MgGeTeO6 (space group P312) was studied in HSE06, where its total magnetic moment per atom equals 0.00 μ_B/atom.
Within r2SCANh, RbPrO2 (space group R-3m) (remark: 4f moments left out) is found to have a total magnetic moment per atom of 0.00 μ_B/atom.
HoPdGa2 (space group Cmcm, #63) was studied in r2SCAN (remark: 4f moments left out), where its total magnetic moment per atom equals 0.00 μ_B/atom.
KNd3Te4 (space group P63/mmc, #194) was studied in r2SCAN+rVV10 (remark: 4f moments left out), where its total magnetic moment per atom equals 0.00 μ_B/atom.
KMgBi (space group P4/nmm, #129) was studied in r2SCAN+rVV10, where its total magnetic moment per atom equals 0.00 μ_B/atom.
In5SnSb3Te (space group P1) was studied in HSEsol, where its total magnetic moment per atom equals 0.00 μ_B/atom.
Sc3SbS2 (space group C2/c) was studied in r2SCAN, where its total magnetic moment per atom equals 0.00 μ_B/atom.
Within r2SCAN, ZnSiAsP (space group Cc, #9) is found to have a total magnetic moment per atom of 0.00 μ_B/atom.
Within r2SCAN+U, bunsenite (nickel(II) oxide) is found to have a total magnetic moment per atom of 0.00 μ_B/atom.
Within r2SCAN, SrRu2 (space group Fd-3m, #227) is found to have a total magnetic moment per atom of 0.75 μ_B/atom.
LuScN2 (space group R-3m, #166) was studied in HSE06, where its total magnetic moment per atom equals 0.00 μ_B/atom.
spinel zinc thioaluminate was studied in rev-vdW-DF2, where its total magnetic moment per atom equals 0.00 μ_B/atom.
Within r2SCAN+rVV10, Ta2Pd3Se8 (space group Pbam, #55) is found to have a total magnetic moment per atom of 0.00 μ_B/atom.
NiTa8C4S8 (space group R-3m, #166) was studied in r2SCAN, where its total magnetic moment per atom equals 0.08 μ_B/atom.
Pr2Ni7 (space group R-3m, #166) was studied in r2SCAN (remark: 4f moments left out; the magnetic order is undecided), where its total magnetic moment per atom equals 0.18 μ_B/atom. Experimentally, Pr2Ni7 (phase not stated) has a saturation moment per atom of 0.484 μB (probably not fully saturated).
Zr3Co4Ge2Si2 (space group Immm, #71) was studied in r2SCAN, where its total magnetic moment per atom equals 0.00 μ_B/atom.
Within r2SCAN, Sr5Ni2Sb (space group I4/mcm, #140) (remark: the magnetic order is undecided) is found to have a total magnetic moment per atom of 0.03 μ_B/atom.
Within r2SCAN+rVV10, NaAc3Se4 (space group Cmmm) is found to have a total magnetic moment per atom of 0.00 μ_B/atom.
cadmoindite (cadmium indium sulfide) was studied in r2SCAN+rVV10, where its total magnetic moment per atom equals 0.00 μ_B/atom.
Ba4Ga2O7 (space group P21/c, #14) was studied in r2SCAN, where its total magnetic moment per atom equals 0.00 μ_B/atom.
Within r2SCAN, Mo3N2 (space group C2/m) is found to have a total magnetic moment per atom of 0.00 μ_B/atom.
YCrO4F (space group C2/m, #12) was studied in r2SCAN+U, where its total magnetic moment per atom equals 0.00 μ_B/atom.
Sc5Pd2Al3 (space group Cmcm) was studied in r2SCAN, where its total magnetic moment per atom equals 0.00 μ_B/atom.
Within r2SCAN, La3HgO2 (space group C2/m, #12) (remark: the magnetic order is undecided) is found to have a total magnetic moment per atom of 0.01 μ_B/atom.
Within r2SCAN, Zr5BSb3 (space group P63/mcm, #193) is found to have a total magnetic moment per atom of 0.00 μ_B/atom.
GdPt2Ga2 (space group P4/nmm, #129) was studied in r2SCAN, where its total magnetic moment per atom equals 0.00 μ_B/atom.
MnPt7 (space group Fm-3m) was studied in r2SCAN, where its total magnetic moment per atom equals 0.00 μ_B/atom.
RbAu4Sb4 (space group P42/nmc, #137) was studied in r2SCAN+rVV10, where its total magnetic moment per atom equals 0.00 μ_B/atom.
CaPtIn2 (space group Cmcm, #63) was studied in optB86b-vdW, where its total magnetic moment per atom equals 0.00 μ_B/atom.
Within r2SCAN, ZrSiSe (space group P4/nmm) is found to have a total magnetic moment per atom of 0.00 μ_B/atom.
Within r2SCAN, Mo3Pd2N (space group P4132) is found to have a total magnetic moment per atom of 0.00 μ_B/atom.
MgHgO2 (space group R-3m, #166) was studied in r2SCAN, where its total magnetic moment per atom equals 0.00 μ_B/atom.